Calculated properties

The etch step HBr(g) → Br (on 3 Ti) + H (on 3 Ti) (HBr breaking its H-Br bond) on Ti(0001) at zero adsorbate coverage (A = 1.19 nm² per surface cell) was studied in r2SCAN+rVV10 (remark: not checked against measurements; no saddle was found; r2SCAN+rVV10's magnetism here may be an artefact), where its activation barrier relative to the initial state equals 0.00 eV.
Within ωB97M-V//r2SCAN+rVV10 with a CCSD(T) cluster correction, the reaction Cl* + H* → HCl(g) (recombinative desorption) at the two atoms of one dimer (Si-Cl and Si-H) on otherwise H-covered Si(001)-2×1, strained by −1.5% in its plane (2.29 nm² cell) (remark: r2SCAN+rVV10 missed its lab check on barriers; the saddle may be that of another motion) is found to have an activation barrier of 2.82 eV, a reverse barrier height with respect to the products in their adsorbed state of 0.00 eV and an overall reaction barrier, maximum energy rise from any state to a subsequent state, including product desorption of 3.06 eV.
Within r2SCAN+rVV10, the reaction B-O-H* + HfCl4 → B-O-HfCl3* + HCl (next cycle's ligand exchange; following O-H* + BCl3 → O-BCl2* + HCl and then O-BCl2* + H2O → O-BCl(OH)* + HCl and then O-BCl(OH)* + H2O → O-B(OH)2* + HCl; the grafted B is bonded to one O of the surface) on hydroxylated α-cristobalite SiO<sub>2</sub>(101) with 4.9 single silanols per nm² (lateral cell area of 1.63 nm²) (remark: this method missed its lab check on barriers) is found to have an energy barrier measured from the adsorbed state of 0.70 eV, an apparent barrier referenced to separated reactants of -0.41 eV, a reverse barrier height with respect to the products in their adsorbed state of 0.27 eV and an overall reaction barrier, maximum energy rise from any state to a subsequent state, including product desorption of 1.02 eV.
The reaction N-H* + Hf(NEtMe)4 → N-Hf(NEtMe)3* + HNEtMe (Hf(NEtMe)4 = tetrakis(ethylmethylamido)hafnium) at a full inhibitor layer of butanal (bound by butanal → C4H8O*; 0.9 per nm²) on amorphous Si<sub>3</sub>N<sub>4</sub>, surface groups: 4.3 NH<sub>2</sub>/nm² + 4.3 NH/nm² (slab cell with a surface area of 1.16 nm²) was studied in HSE06-D3(BJ)//r2SCAN+rVV10 (remark: not checked against measurements; crowded by its periodic images; its edge-sharing tetrahedra may be unusually reactive; one patch of a glass that a learned potential made; the slab has a lower form), where its reaction barrier from the adsorbed state equals 0.64 eV.
The reaction O-H* + O-AlMeCl* → (O)2AlCl* + CH4 (later ligand exchange; following O-H* + AlMe2Cl → O-AlMeCl* + CH4; the grafted Al is bonded to one O and two OH of the surface) on OH-terminated α-Al<sub>2</sub>O<sub>3</sub>(0001) with a bridging-OH coverage of 15.3 per nm² (lateral cell area of 1.37 nm²) was studied in rev-vdW-DF2//r2SCAN+rVV10 (remark: r2SCAN+rVV10 missed its lab check on barriers), where its activation barrier equals 0.55 eV and its reverse barrier height with respect to the products in their adsorbed state equals 2.00 eV.
Within rev-vdW-DF2//r2SCAN+rVV10, the reaction O-H* + butanal → O-(butanal·H)* on TiN(111) + 1 ML O (next-layer N sites) + 1/3 ML H (on O) (slab cell with a surface area of 0.93 nm²) (remark: r2SCAN+rVV10 missed its lab check on barriers) is found to have a reaction barrier from the adsorbed state of 0.38 eV and a transition-state energy referenced to the reactants at infinite separation of -0.32 eV.
Within HSE06-D3(BJ)//r2SCAN+rVV10, the reaction B2H6(g) → BH3* + BH3(g) (dissociative adsorption) at the two atoms of one dimer (bare Ge and bare Ge) on otherwise H-covered Si(001)-2×1, with its top layer of Ge (2.36 nm² cell) (remark: r2SCAN+rVV10 missed its lab check on barriers; the products lie above the transition state; the saddle covers only part of the step) is found to have an energy barrier measured from the adsorbed state of 0.49 eV, an apparent barrier referenced to separated reactants of 0.07 eV and an overall reaction barrier, maximum energy rise from any state to a subsequent state, including product desorption of 0.97 eV.
The reaction MoO2Cl2 → MoO2Cl* + Cl* (dissociative adsorption) on bare hexagonal La2O3(0001) (1.20 nm² cell) was studied in HSE06-D3(BJ)//r2SCAN+rVV10 (remark: r2SCAN+rVV10 missed its lab check on barriers; a higher saddle may lie on the way; a lower path may exist; the saddle covers only a later part of the step), where its energy barrier measured from the adsorbed state equals 0.30 eV, its apparent barrier referenced to separated reactants equals -2.54 eV, its reverse barrier equals 1.00 eV and its E<sub>a</sub>,overall (largest energy increase from any state to a later one) equals 0.30 eV.
Within RPBE//r2SCAN+rVV10, the reaction O-Hf(C5H5)(NMe2)2* + H2O → O-Hf(C5H5)(NMe2)(OH)* + HNMe2 (co-reactant's ligand exchange; following O-H* + HfCp(NMe2)3 → O-Hf(C5H5)(NMe2)2* + HNMe2; the grafted Hf is bonded to two O of the surface) on hydroxylated monoclinic HfO2(-111), with 2.3 terminal OH and 2.3 bridging OH per nm² (1.31 nm² cell) (remark: r2SCAN+rVV10 missed its lab check on barriers; a higher saddle may lie on the way; the barrier may be largely the molecule's release from another site) is found to have an energy barrier measured from the adsorbed state of 1.95 eV, an apparent barrier referenced to separated reactants of 1.35 eV and a reverse barrier height with respect to the products in their adsorbed state of 0.97 eV.